- AlZr₆N₄ [Cmcm, orthorhombic]: DFT (r2SCAN) CIELAB lightness 76, CIE a* 4, CIELAB b* 1, CIE 1976 a,b chroma 4
- SrMg14NiO16 [P4/mmm]: r2SCAN+U ⟨V_Bader⟩(Sr) 12.9 Å^3, ⟨V_Bader⟩(Mg) 4.6 Å^3, ⟨V_Bader⟩(Ni) 8.9 Å^3, ⟨V_Bader⟩(O) 14.4 Å^3
- Ba3NiRu2O9 [P-3m1]: r2SCAN+U enthalpy of formation -2.2 eV per atom
- CoRh₂Al₄ [P4/mmm, tetragonal]: DFT (r2SCAN) ⟨V_Bader⟩(Co) 15.3 Å^3, ⟨V_Bader⟩(Rh) 29.0 Å^3, ⟨V_Bader⟩(Al) 6.5 Å^3